Calculated properties

perovskite lanthanum lutetium oxide, neutral V(La), at the La-rich extreme by DFT-r2SCAN -> energy of formation 12.38 eV
TbCo3B2 [P6/mmm], (0001) surface plane, outermost layer a half layer of Co, subsurface TbB2 by DFT-r2SCAN -> surface energy 2.52 J/m2
tetragonal YC2 [I4/mmm], (110) surface, ending in YC2 over YC2 by DFT-r2SCAN -> surface energy 0.77 J/m2
Ga2GeSe [I-42d], (101) surface, ending in half a plane of Ga over Ge and, on the other side, ending in half a plane of Ga over Se by DFT-r2SCAN -> surface energy averaged over both terminations 0.75 J/m2, tensile surface stress averaged over both faces and all in-plane directions 1.0 N/m
Ta0.5Nb1.5Se3 [P21/m], random alloy by DFT-r2SCAN -> ΔE_f -0.97 eV per atom
V2O3 [Iba2], neutral V vacancy, site 8c at 0.22 0.25 0.03, V-rich by r2SCAN+U -> energy of formation 4.09 eV
MnPS3 [C2/m], (11-2) surface, ending in S (out of PS) over S, Mn, P (out of PS) and S, from the bulk band edges by DFT-HSE06 -> VBM depth below vacuum 6.45 eV
CaAuGa [Pnma], (100) surface plane, outermost layer Ca, subsurface Ga by DFT-r2SCAN -> isotropic surface stress f (tensile positive) 0.5 N/m